Relaxed structures from a DFT study of Y on Al's site next to Zn on Al's site in AlN (P63mc)

They can include metastable forms and reference structures, such as a clean host or a free molecule. Learned potentials proposed many of the starting structures, and made any amorphous part.

A periodic cell (Al148N150YZn, charge +1, net moment 2 μB), relaxed in HSE06:
300
Lattice="15.5237 0 0 -7.7618 13.4439 0 0 0 14.9044" pbc="T T T"
Al 12.433 1.859 0
Al -1.546 4.494 0.001
Al 7.752 4.489 0.001
Al -0.021 7.144 0
Al 3.078 7.142 0
Al 6.219 7.138 0.002
Al 1.448 9.799 0.002
Al -0.078 12.54 -0.001
Al -6.163 12.562 0.003
Al -3.121 12.556 0.002
Al 6.373 12.588 0.027
N 0 1.792 1.895
N 3.105 1.795 1.895
N 6.21 1.793 1.896
N 9.313 1.794 1.899
N 12.418 1.794 1.901
N -1.552 4.481 1.9
N 1.55 4.476 1.896
N 4.655 4.483 1.895
N 7.759 4.481 1.898
N 10.865 4.48 1.895
N -3.108 7.17 1.895
N -0.005 7.166 1.9
N 3.095 7.163 1.899
N 6.21 7.164 1.897
N 9.312 7.171 1.895
N -4.656 9.863 1.895
N -1.561 9.861 1.896
N 1.53 9.86 1.902
N 7.771 9.865 1.897
N -0.004 12.546 1.9
N -6.206 12.552 1.9
N -3.108 12.553 1.9
N 6.217 12.553 1.905
N 4.653 9.857 2.085
N 3.107 12.544 2.072
Al 1.557 0.902 2.485
Al 4.657 0.9 2.484
Al 7.76 0.898 2.487
Al 10.861 0.921 2.529
Al 13.973 0.914 2.498
Al -0.001 3.587 2.486
Al 3.104 3.585 2.483
Al 6.207 3.585 2.483
Al 9.312 3.589 2.487
Al 12.418 3.593 2.489
Al -1.559 6.272 2.487
Al 1.54 6.262 2.486
Al 4.653 6.27 2.485
Al 7.768 6.266 2.485
Al 10.866 6.273 2.481
Al 3.04 8.931 2.501
Al 6.267 8.93 2.499
Al -3.109 8.961 2.483
Al -0.024 8.955 2.492
Al 9.328 8.96 2.483
Al 1.526 11.644 2.539
Al -4.653 11.652 2.489
Al -1.561 11.652 2.489
Al 7.779 11.652 2.502
Al 4.68 11.702 2.579
N 1.553 0.899 4.38
N 4.657 0.898 4.38
N 7.763 0.896 4.388
N 10.866 0.913 4.418
N 13.97 0.896 4.393
N -0.001 3.585 4.38
N 3.104 3.587 4.379
N 6.208 3.586 4.379
N 9.312 3.587 4.384
N 12.419 3.586 4.384
N -1.556 6.273 4.381
N 1.55 6.273 4.381
N 4.656 6.274 4.38
N 7.761 6.275 4.38
N 10.865 6.274 4.377
N -3.107 8.961 4.379
N -0.004 8.96 4.387
N 3.101 8.965 4.395
N 6.21 8.962 4.39
N 9.314 8.963 4.378
N 1.536 11.644 4.423
N 4.677 11.648 4.445
N -4.657 11.651 4.382
N -1.555 11.652 4.385
N 7.765 11.654 4.392
Al 0.005 1.797 4.97
Al 3.107 1.795 4.967
Al 6.208 1.795 4.967
Al 9.308 1.801 4.985
Al 12.42 1.802 4.988
Al -1.553 4.483 4.968
Al 1.552 4.479 4.968
Al 4.656 4.478 4.967
Al 7.76 4.481 4.967
Al 10.865 4.484 4.968
Al -3.108 7.169 4.967
Al -0.005 7.166 4.969
Al 3.102 7.158 4.971
Al 6.209 7.158 4.971
Al 9.316 7.169 4.966
Al -4.655 9.859 4.968
Al -1.559 9.859 4.97
Al 1.536 9.857 4.993
Al 4.659 9.851 4.996
Al 7.773 9.861 4.975
Al -6.2 12.554 4.97
Al -3.106 12.551 4.968
Al -0.012 12.551 4.987
Al 3.095 12.555 4.976
Al 6.228 12.557 5.004
N 0.005 1.795 6.862
N 3.106 1.795 6.863
N 6.208 1.795 6.862
N 9.314 1.794 6.88
N 12.419 1.794 6.881
N -1.552 4.481 6.863
N 1.553 4.481 6.863
N 4.657 4.482 6.862
N 7.76 4.482 6.862
N 10.866 4.483 6.863
N -3.106 7.17 6.862
N -0.001 7.168 6.863
N 3.104 7.167 6.863
N 6.209 7.169 6.864
N 9.314 7.17 6.861
N -4.657 9.859 6.862
N -1.555 9.858 6.863
N 1.55 9.856 6.884
N 4.658 9.855 6.887
N 7.764 9.857 6.865
N -0.002 12.549 6.881
N 3.106 12.547 6.881
N 6.214 12.549 6.893
N -6.205 12.551 6.862
N -3.105 12.55 6.862
Al 1.557 0.9 7.45
Al 4.657 0.898 7.449
Al 0.001 3.588 7.45
Al 6.208 3.586 7.45
Al -1.555 6.273 7.449
Al 1.549 6.271 7.45
Al 4.656 6.27 7.45
Al 7.765 6.272 7.448
Al -3.106 8.961 7.45
Al 9.32 8.959 7.449
Al 7.776 11.649 7.449
Al -4.653 11.651 7.448
Al 7.756 0.901 7.453
Al 10.866 0.896 7.463
Al 13.978 0.908 7.452
Al 3.105 3.586 7.45
Al 9.314 3.59 7.451
Al 12.418 3.592 7.452
Al 10.867 6.274 7.45
Al -0.01 8.957 7.451
Al 3.101 8.953 7.455
Al 6.217 8.956 7.453
Al -1.558 11.649 7.45
Al 1.552 11.654 7.463
Al 4.655 11.653 7.467
N 1.556 0.899 9.345
N 4.658 0.898 9.345
N 7.756 0.901 9.343
N 13.981 0.908 9.34
N 0.001 3.587 9.346
N 3.106 3.587 9.347
N 6.209 3.587 9.346
N 9.315 3.59 9.345
N 12.418 3.591 9.345
N -1.555 6.273 9.344
N 1.55 6.272 9.345
N 4.657 6.273 9.346
N 7.765 6.272 9.343
N 10.866 6.274 9.347
N -3.106 8.96 9.345
N -0.009 8.957 9.343
N 3.101 8.951 9.345
N 6.22 8.956 9.346
N 9.319 8.96 9.344
N -1.558 11.648 9.343
N 7.78 11.647 9.337
N -4.652 11.65 9.342
N 10.868 0.889 9.374
N 1.557 11.653 9.374
N 4.658 11.65 9.386
Al 0.009 1.799 9.932
Al 3.108 1.795 9.932
Al 6.206 1.796 9.934
Al 9.303 1.801 9.923
Al 12.43 1.803 9.921
Al -1.551 4.484 9.93
Al 1.553 4.48 9.932
Al 4.657 4.48 9.934
Al 7.761 4.481 9.931
Al 10.866 4.484 9.933
Al -3.106 7.169 9.932
Al -0.004 7.165 9.93
Al 3.101 7.159 9.932
Al 6.213 7.16 9.927
Al 9.316 7.168 9.932
Al 1.544 9.843 9.916
Al 4.659 9.831 9.91
Al -4.654 9.859 9.93
Al -1.558 9.858 9.931
Al 7.774 9.858 9.923
Al -6.196 12.552 9.927
Al -3.105 12.55 9.929
Al -0.016 12.555 9.919
Al 6.241 12.562 9.895
Al 3.102 12.549 9.965
N 0.009 1.798 11.832
N 3.108 1.797 11.83
N 6.206 1.797 11.832
N 9.297 1.804 11.812
N 12.44 1.805 11.812
N -1.548 4.483 11.825
N 1.553 4.479 11.829
N 4.656 4.482 11.832
N 7.758 4.483 11.826
N 10.866 4.48 11.832
N -3.107 7.169 11.829
N -0.005 7.16 11.826
N 3.101 7.158 11.831
N 6.212 7.157 11.823
N 9.313 7.17 11.83
N 1.537 9.831 11.805
N 4.661 9.815 11.81
N -4.655 9.862 11.827
N -1.558 9.86 11.828
N 7.773 9.864 11.821
N -6.191 12.556 11.822
N -3.108 12.554 11.824
N -0.026 12.559 11.807
N 6.263 12.567 11.781
N 3.117 12.533 11.94
Al 4.75 11.615 12.261
Al 1.561 0.901 12.413
Al 4.657 0.899 12.416
Al 7.756 0.9 12.412
Al 13.983 0.905 12.4
Al 10.868 0.969 12.385
Al 0.001 3.589 12.414
Al 3.105 3.587 12.415
Al 6.208 3.587 12.416
Al 9.308 3.595 12.416
Al 12.425 3.598 12.415
Al -1.557 6.271 12.415
Al 1.544 6.266 12.417
Al 4.656 6.27 12.415
Al 7.765 6.269 12.415
Al 10.866 6.274 12.417
Al -0.021 8.945 12.413
Al 3.083 8.947 12.4
Al 6.237 8.944 12.388
Al -3.109 8.96 12.415
Al 9.325 8.961 12.414
Al 1.476 11.61 12.371
Al -4.649 11.652 12.412
Al -1.569 11.651 12.415
Al 7.796 11.655 12.399
N 1.325 11.528 14.24
N 5.034 11.525 14.167
N 1.556 0.903 14.316
N 4.655 0.901 14.316
N 7.763 0.894 14.317
N 13.97 0.901 14.314
N 10.868 1.104 14.252
N -0.003 3.586 14.314
N 3.104 3.588 14.314
N 6.205 3.589 14.316
N 9.296 3.621 14.313
N 12.435 3.626 14.312
N -1.564 6.268 14.313
N 1.534 6.254 14.316
N 4.651 6.279 14.318
N 7.766 6.27 14.313
N 10.864 6.277 14.314
N -0.067 8.913 14.309
N 2.982 8.916 14.307
N 6.335 8.903 14.284
N -3.117 8.955 14.312
N 9.338 8.959 14.312
N -1.608 11.646 14.312
N 7.839 11.649 14.305
N -4.65 11.65 14.312
Zn 4.662 9.712 14.819
Y 3.163 12.465 14.783
Al 0.011 1.808 14.902
Al 3.109 1.801 14.902
Al 6.206 1.797 14.901
Al 9.294 1.846 14.902
Al 1.549 4.472 14.902
Al 4.653 4.48 14.901
Al 10.864 4.491 14.898
Al -3.11 7.168 14.9
Al 9.317 7.169 14.899
Al -4.649 9.86 14.901
Al -1.582 9.854 14.899
Al 7.81 9.862 14.902

A periodic cell (Al148N150YZn, net moment 1 μB), relaxed in HSE06:
300
Lattice="15.5237 0 0 -7.7618 13.4439 0 0 0 14.9044" pbc="T T T"
Al 0.007 1.805 0
Al 3.106 1.798 -0.001
Al 12.437 1.869 -0.001
Al -1.541 4.501 0.005
Al 1.555 4.48 0.001
Al 4.653 4.478 -0.001
Al 7.75 4.492 0.005
Al 6.227 7.129 0.005
Al -0.011 7.15 0.005
Al 3.098 7.157 0
Al 4.721 9.711 0.024
Al 1.495 9.804 -0.001
Al -6.165 12.553 0.005
Al -3.12 12.552 0.005
Al 6.369 12.565 0.024
N 0 1.793 1.898
N 3.105 1.794 1.897
N 6.21 1.792 1.895
N 9.314 1.796 1.897
N 12.419 1.798 1.899
N -1.549 4.484 1.902
N 1.553 4.481 1.899
N 4.656 4.48 1.897
N 7.758 4.481 1.903
N 10.866 4.482 1.896
N -3.104 7.17 1.898
N -0.001 7.166 1.903
N 3.104 7.169 1.898
N 6.211 7.163 1.903
N 9.314 7.169 1.898
N 4.661 9.847 1.908
N -4.656 9.86 1.898
N -1.553 9.859 1.896
N 1.547 9.856 1.899
N 7.764 9.858 1.899
N -6.202 12.55 1.903
N -0.003 12.546 1.897
N 6.222 12.549 1.908
N -3.107 12.55 1.903
N 3.116 12.541 2.036
Al 1.555 0.899 2.486
Al 4.657 0.898 2.484
Al 7.763 0.895 2.483
Al 10.867 0.908 2.517
Al 13.97 0.905 2.493
Al 0.001 3.587 2.486
Al 3.105 3.585 2.485
Al 6.208 3.584 2.484
Al 9.314 3.588 2.487
Al 12.419 3.592 2.489
Al -1.554 6.275 2.489
Al 1.551 6.272 2.486
Al 4.656 6.27 2.486
Al 7.765 6.271 2.49
Al 10.867 6.274 2.483
Al -3.105 8.962 2.483
Al -0.006 8.959 2.489
Al 3.097 8.959 2.493
Al 6.222 8.952 2.498
Al 9.319 8.96 2.484
Al -4.653 11.65 2.49
Al 1.542 11.645 2.517
Al 4.676 11.64 2.534
Al 7.777 11.646 2.498
Al -1.556 11.65 2.487
N 1.553 0.897 4.382
N 4.656 0.898 4.38
N 7.763 0.896 4.384
N 10.867 0.911 4.408
N 13.97 0.895 4.389
N 0 3.585 4.382
N 3.104 3.585 4.381
N 6.207 3.585 4.38
N 9.313 3.587 4.384
N 12.42 3.587 4.384
N -1.554 6.274 4.384
N 1.552 6.273 4.382
N 4.656 6.273 4.382
N 7.763 6.274 4.384
N 10.866 6.275 4.379
N -3.106 8.962 4.379
N -0.002 8.961 4.384
N 3.104 8.964 4.389
N 6.211 8.959 4.389
N 9.315 8.962 4.38
N 1.54 11.644 4.408
N 4.675 11.641 4.415
N -4.657 11.65 4.384
N -1.555 11.651 4.384
N 7.765 11.651 4.389
Al 0.002 1.794 4.969
Al 3.105 1.794 4.969
Al 6.208 1.793 4.966
Al 9.311 1.797 4.979
Al 12.42 1.798 4.982
Al -1.551 4.483 4.969
Al 1.553 4.481 4.969
Al 4.656 4.481 4.969
Al 7.76 4.481 4.967
Al 10.866 4.484 4.967
Al -3.106 7.171 4.968
Al -0.001 7.168 4.969
Al 3.104 7.168 4.969
Al 6.209 7.165 4.971
Al 9.315 7.17 4.968
Al -4.657 9.858 4.968
Al -1.555 9.858 4.967
Al 1.548 9.855 4.982
Al 4.66 9.853 4.989
Al 7.765 9.857 4.973
Al -6.206 12.55 4.971
Al -3.106 12.549 4.967
Al -0.005 12.548 4.979
Al 3.105 12.547 4.962
Al 6.216 12.548 4.989
N 0.002 1.795 6.862
N 3.103 1.794 6.865
N 6.205 1.795 6.861
N 9.312 1.795 6.874
N 12.418 1.795 6.875
N -1.552 4.482 6.863
N 1.552 4.481 6.864
N 4.655 4.482 6.865
N 7.759 4.482 6.862
N 10.866 4.485 6.862
N -3.106 7.171 6.863
N -0.001 7.169 6.863
N 3.104 7.167 6.862
N 6.208 7.168 6.865
N 9.314 7.171 6.864
N -4.658 9.858 6.864
N -1.556 9.858 6.862
N 1.55 9.858 6.875
N 4.657 9.859 6.882
N 7.764 9.858 6.865
N -6.209 12.55 6.865
N -3.107 12.55 6.862
N -0.003 12.548 6.874
N 3.105 12.547 6.869
N 6.209 12.547 6.882
Al 4.655 0.898 7.45
Al 7.755 0.9 7.448
Al 6.207 3.586 7.45
Al 9.313 3.591 7.447
Al -1.554 6.275 7.449
Al 7.762 6.274 7.449
Al -1.558 11.649 7.447
Al -4.658 11.651 7.449
Al 1.552 0.898 7.453
Al 10.865 0.893 7.459
Al 13.975 0.901 7.452
Al 0 3.586 7.451
Al 3.103 3.586 7.452
Al 12.418 3.591 7.45
Al 1.551 6.273 7.451
Al 4.655 6.273 7.453
Al 10.866 6.275 7.451
Al -3.107 8.962 7.451
Al -0.006 8.96 7.45
Al 3.102 8.957 7.452
Al 6.213 8.96 7.453
Al 9.315 8.962 7.453
Al 7.766 11.649 7.453
Al 1.554 11.654 7.459
Al 4.651 11.655 7.474
N 1.551 0.898 9.349
N 4.653 0.898 9.346
N 7.751 0.902 9.338
N 13.977 0.906 9.339
N 0 3.588 9.346
N 3.103 3.586 9.349
N 6.206 3.587 9.346
N 9.312 3.597 9.339
N 12.417 3.595 9.343
N -1.555 6.275 9.344
N 1.55 6.272 9.346
N 4.655 6.274 9.349
N 7.763 6.275 9.343
N 10.866 6.276 9.347
N -3.108 8.962 9.347
N -0.01 8.959 9.343
N 3.099 8.953 9.339
N 6.218 8.957 9.342
N 9.316 8.962 9.349
N -4.658 11.65 9.343
N -1.564 11.647 9.339
N 7.771 11.646 9.342
N 10.863 0.899 9.363
N 1.548 11.653 9.363
N 4.649 11.656 9.385
Al 0.002 1.797 9.939
Al 3.103 1.794 9.936
Al 6.203 1.796 9.935
Al 9.299 1.806 9.917
Al 12.428 1.802 9.919
Al -1.552 4.485 9.931
Al 1.551 4.482 9.935
Al 4.655 4.482 9.936
Al 7.758 4.485 9.93
Al 10.864 4.485 9.932
Al -3.106 7.171 9.933
Al -0.003 7.167 9.931
Al 3.101 7.166 9.939
Al 6.211 7.166 9.934
Al 9.313 7.17 9.934
Al 1.548 9.846 9.919
Al 4.656 9.837 9.932
Al -4.658 9.859 9.934
Al -1.557 9.859 9.932
Al 7.763 9.858 9.935
Al -6.206 12.548 9.934
Al -3.11 12.549 9.93
Al -0.02 12.554 9.917
Al 6.228 12.559 9.932
Al 3.088 12.557 9.988
N 0.012 1.814 11.838
N 3.104 1.796 11.833
N 6.199 1.799 11.832
N 9.274 1.834 11.802
N 12.439 1.817 11.808
N -1.548 4.49 11.827
N 1.552 4.481 11.832
N 4.654 4.48 11.833
N 7.753 4.487 11.825
N 10.865 4.486 11.832
N 3.092 7.149 11.838
N 6.219 7.144 11.827
N -3.105 7.17 11.831
N -0.005 7.162 11.827
N 9.316 7.169 11.832
N 4.659 9.717 11.803
N 1.541 9.829 11.808
N -4.655 9.858 11.832
N -1.558 9.858 11.832
N 7.767 9.856 11.835
N -6.182 12.552 11.827
N -3.114 12.552 11.825
N -0.056 12.561 11.802
N 6.334 12.617 11.803
N 2.994 12.611 11.911
Zn 4.703 11.625 12.275
Al 1.554 0.898 12.415
Al 4.652 0.897 12.416
Al 7.753 0.901 12.405
Al 13.983 0.913 12.411
Al 10.846 0.994 12.362
Al 0.002 3.595 12.418
Al 3.103 3.586 12.416
Al 6.206 3.589 12.416
Al 9.301 3.607 12.416
Al 12.425 3.602 12.414
Al -1.555 6.275 12.417
Al 1.544 6.267 12.418
Al 4.657 6.271 12.415
Al 7.766 6.268 12.417
Al 10.867 6.277 12.418
Al -0.012 8.949 12.414
Al 3.096 8.944 12.411
Al 6.224 8.933 12.411
Al -3.107 8.96 12.418
Al 9.319 8.96 12.418
Al 1.458 11.62 12.362
Al -4.65 11.65 12.417
Al -1.578 11.651 12.416
Al 7.795 11.653 12.411
N 10.863 1.157 14.233
N 1.325 11.524 14.233
N 1.554 0.899 14.32
N 4.654 0.898 14.318
N 7.765 0.894 14.314
N 13.966 0.898 14.326
N 0.002 3.591 14.32
N 3.103 3.586 14.316
N 6.206 3.587 14.318
N 9.292 3.636 14.314
N 12.441 3.638 14.313
N -1.555 6.275 14.315
N 1.548 6.269 14.32
N 4.656 6.271 14.32
N 7.772 6.266 14.316
N 10.869 6.281 14.316
N -0.035 8.916 14.313
N 6.264 8.895 14.313
N -3.11 8.957 14.316
N 3.101 8.966 14.326
N 9.328 8.955 14.317
N 5.011 11.447 14.317
N -4.646 11.646 14.316
N -1.607 11.645 14.314
N 7.848 11.638 14.313
Y 3.16 12.516 14.717
Al 6.207 1.794 14.9
Al 9.289 1.86 14.899
Al 10.866 4.494 14.899
Al -3.105 7.17 14.903
Al 9.318 7.167 14.903
Al 7.783 9.846 14.902
Al -4.653 9.857 14.903
Al -1.564 9.853 14.899
Al -0.071 12.535 14.899

A periodic cell (Al148N150YZn, charge -1), relaxed in HSE06:
300
Lattice="15.5237 0 0 -7.7618 13.4439 0 0 0 14.9044" pbc="T T T"
Al -0.002 1.792 0.004
Al 3.104 1.796 0.003
Al 6.21 1.791 0.001
Al 12.432 1.858 0.004
Al -1.543 4.495 0.007
Al 1.554 4.48 0.003
Al 4.653 4.48 0.002
Al 7.747 4.497 0.006
Al -0.015 7.147 0.007
Al -3.107 7.169 0
Al 3.103 7.172 0.001
Al 6.215 7.15 0.006
Al 9.312 7.17 0
Al -4.66 9.858 0
Al -6.193 12.55 0.007
Al -3.132 12.547 0.007
Al 6.272 12.528 0.004
N 1.549 9.739 1.847
N -0.106 12.606 1.847
N 0.001 1.794 1.902
N 3.103 1.796 1.9
N 6.202 1.811 1.898
N 9.317 1.801 1.9
N 12.432 1.822 1.905
N -1.548 4.486 1.904
N 1.554 4.48 1.9
N 4.656 4.481 1.899
N 7.758 4.487 1.904
N 10.865 4.486 1.9
N -0.012 7.149 1.902
N -3.108 7.169 1.899
N 3.116 7.156 1.898
N 6.212 7.165 1.904
N 9.313 7.17 1.899
N -4.66 9.858 1.899
N -1.557 9.857 1.892
N 4.666 9.858 1.9
N 7.765 9.857 1.9
N -6.204 12.55 1.904
N -3.129 12.549 1.902
N 6.241 12.545 1.905
N 3.22 12.615 2.121
Al 1.553 0.897 2.486
Al 4.66 0.896 2.481
Al 7.757 0.89 2.479
Al 13.967 0.895 2.488
Al 0.001 3.586 2.486
Al 3.105 3.586 2.485
Al 6.207 3.589 2.486
Al 9.311 3.588 2.489
Al 12.424 3.599 2.493
Al -1.556 6.273 2.49
Al 1.553 6.277 2.481
Al 4.658 6.271 2.486
Al 7.763 6.275 2.49
Al 10.865 6.276 2.485
Al -3.102 8.965 2.481
Al 0.005 8.956 2.48
Al 3.097 8.963 2.479
Al 6.21 8.959 2.489
Al 9.315 8.961 2.485
Al -4.66 11.649 2.49
Zn 1.521 11.634 2.546
Al 7.776 11.649 2.493
Al -1.556 11.659 2.48
Al 10.882 0.934 2.554
Al 4.697 11.646 2.554
N 1.554 0.897 4.384
N 4.656 0.898 4.381
N 7.762 0.901 4.389
N 10.87 0.939 4.443
N 13.971 0.897 4.393
N 0.001 3.587 4.384
N 3.105 3.586 4.383
N 6.208 3.589 4.385
N 9.311 3.592 4.389
N 12.423 3.596 4.391
N -1.555 6.275 4.387
N 1.553 6.273 4.381
N 4.659 6.272 4.385
N 7.763 6.275 4.386
N 10.866 6.277 4.383
N -3.105 8.963 4.381
N 0 8.959 4.385
N 3.108 8.961 4.389
N 6.214 8.958 4.389
N 9.316 8.962 4.383
N -4.658 11.65 4.387
N 4.695 11.635 4.443
N -1.557 11.654 4.385
N 7.772 11.651 4.391
N 1.543 11.647 4.563
Al 0.002 1.794 4.968
Al 3.106 1.794 4.967
Al 6.21 1.793 4.964
Al 9.307 1.8 4.989
Al 12.426 1.806 4.993
Al -1.549 4.486 4.971
Al 1.553 4.483 4.967
Al 4.656 4.482 4.969
Al 7.759 4.484 4.969
Al 10.866 4.484 4.97
Al -3.105 7.173 4.967
Al 0.001 7.172 4.964
Al 3.105 7.172 4.964
Al 6.21 7.168 4.969
Al 9.315 7.171 4.969
Al 4.659 9.85 4.989
Al -4.655 9.858 4.967
Al -1.547 9.862 4.962
Al 1.552 9.859 4.99
Al 7.764 9.858 4.97
Al -6.204 12.549 4.971
Al -3.103 12.548 4.964
Al 0 12.548 4.99
Al 6.224 12.549 4.993
Al 3.11 12.551 4.95
N 0.004 1.796 6.865
N 3.103 1.794 6.864
N 6.203 1.799 6.862
N 9.309 1.799 6.886
N 12.427 1.802 6.888
N -1.55 4.483 6.868
N 1.553 4.48 6.865
N 4.655 4.481 6.866
N 7.759 4.484 6.866
N 10.866 4.485 6.867
N -3.107 7.17 6.865
N -0.002 7.164 6.863
N 3.106 7.162 6.862
N 6.21 7.167 6.866
N 9.314 7.171 6.867
N 1.552 9.837 6.896
N -4.659 9.858 6.865
N -1.556 9.857 6.862
N 4.66 9.852 6.886
N 7.765 9.858 6.867
N -6.208 12.55 6.868
N -3.111 12.55 6.863
N -0.02 12.559 6.896
N 3.123 12.559 6.88
N 6.221 12.551 6.888
Al 4.655 0.897 7.448
Al -1.553 6.274 7.449
Al 1.552 6.273 7.448
Al -3.105 8.963 7.448
Al -0.006 8.957 7.449
Al -4.658 11.651 7.449
Al -1.561 11.65 7.449
Al 1.558 11.655 7.419
Al 1.553 0.898 7.452
Al 7.752 0.903 7.454
Al 10.869 0.894 7.457
Al 13.978 0.901 7.457
Al 0.001 3.586 7.452
Al 3.104 3.585 7.451
Al 6.207 3.586 7.45
Al 9.313 3.591 7.453
Al 12.42 3.593 7.455
Al 4.656 6.272 7.45
Al 7.762 6.274 7.451
Al 10.866 6.276 7.453
Al 3.105 8.952 7.454
Al 6.214 8.959 7.453
Al 9.315 8.962 7.453
Al 7.769 11.649 7.455
Al 4.656 11.655 7.457
N 1.552 0.897 9.349
N 4.653 0.898 9.345
N 7.751 0.906 9.343
N 13.978 0.901 9.347
N 0 3.585 9.349
N 3.103 3.585 9.349
N 6.206 3.587 9.347
N 9.313 3.596 9.346
N 12.417 3.594 9.348
N -1.557 6.272 9.345
N 1.551 6.27 9.345
N 4.657 6.271 9.347
N 7.762 6.274 9.347
N 10.865 6.275 9.35
N 3.108 8.95 9.344
N -3.111 8.96 9.345
N -0.013 8.954 9.342
N 6.217 8.957 9.346
N 9.314 8.961 9.35
N -4.661 11.649 9.344
N -1.567 11.645 9.342
N 7.768 11.647 9.348
N 1.553 11.653 9.346
N 10.866 0.896 9.366
N 4.655 11.652 9.366
Al 0.002 1.794 9.94
Al 3.103 1.793 9.936
Al 6.203 1.795 9.935
Al 9.304 1.801 9.919
Al 12.426 1.799 9.923
Al -1.552 4.483 9.935
Al 1.551 4.481 9.936
Al 4.655 4.481 9.936
Al 7.758 4.483 9.934
Al 10.865 4.484 9.937
Al -3.106 7.17 9.934
Al -0.003 7.165 9.93
Al 3.103 7.164 9.935
Al 6.209 7.167 9.934
Al 9.313 7.17 9.936
Al 1.548 9.848 9.904
Al 4.658 9.847 9.919
Al -4.659 9.859 9.934
Al -1.558 9.856 9.929
Al 7.763 9.857 9.937
Al -6.208 12.548 9.935
Al -3.111 12.549 9.93
Al -0.012 12.551 9.904
Al 6.218 12.552 9.923
Al 3.098 12.545 9.959
N 0.002 1.795 11.838
N 3.102 1.794 11.834
N 6.199 1.797 11.83
N 9.292 1.811 11.804
N 12.438 1.808 11.809
N -1.549 4.483 11.828
N 1.551 4.479 11.834
N 4.654 4.48 11.832
N 7.754 4.486 11.828
N 10.864 4.483 11.834
N -3.107 7.168 11.831
N -0.004 7.155 11.821
N 3.103 7.16 11.831
N 6.208 7.162 11.828
N 9.312 7.169 11.833
N 1.543 9.824 11.789
N 4.662 9.832 11.804
N -4.661 9.859 11.831
N -1.561 9.855 11.822
N 7.761 9.857 11.834
N -6.207 12.551 11.828
N -3.12 12.552 11.821
N -0.035 12.558 11.789
N 6.231 12.557 11.809
N 3.095 12.543 11.903
Al 1.552 0.896 12.422
Al 4.653 0.895 12.42
Al 7.757 0.896 12.403
Al 13.97 0.896 12.418
Al 10.862 0.958 12.383
Al -0.001 3.586 12.422
Al 3.103 3.585 12.42
Al 6.206 3.586 12.42
Al 9.305 3.594 12.419
Al 12.423 3.593 12.42
Al -1.555 6.272 12.419
Al 1.549 6.272 12.42
Al 4.655 6.272 12.42
Al 7.759 6.273 12.42
Al 10.865 6.275 12.422
Al -0.012 8.947 12.406
Al -3.109 8.961 12.42
Al 3.101 8.959 12.403
Al 6.212 8.951 12.419
Al 9.314 8.962 12.422
Al -1.573 11.649 12.406
Al 1.478 11.609 12.37
Al 4.707 11.618 12.383
Al -4.661 11.652 12.419
Al 7.77 11.652 12.42
N 10.864 1.15 14.235
N 1.283 11.496 14.209
N 4.875 11.523 14.235
N 1.553 0.898 14.321
N 4.652 0.898 14.319
N 7.765 0.899 14.3
N 13.964 0.893 14.323
N 0.001 3.586 14.321
N 3.103 3.585 14.318
N 6.204 3.587 14.318
N 9.29 3.638 14.314
N 12.439 3.634 14.315
N -1.56 6.269 14.314
N 1.551 6.27 14.319
N 4.656 6.269 14.318
N 7.762 6.275 14.317
N 10.863 6.281 14.318
N -0.053 8.9 14.292
N 6.242 8.916 14.314
N -3.12 8.954 14.315
N 3.108 8.965 14.3
N 9.318 8.957 14.318
N -4.666 11.648 14.314
N -1.634 11.637 14.292
N 7.814 11.645 14.315
Al 9.291 1.859 14.9
Al 10.865 4.492 14.902
Al 1.484 9.785 14.894
Al 4.703 9.806 14.9
Al -1.566 9.852 14.894
Al 7.77 9.853 14.902
Al -0.098 12.527 14.894
Y 3.062 12.524 14.884
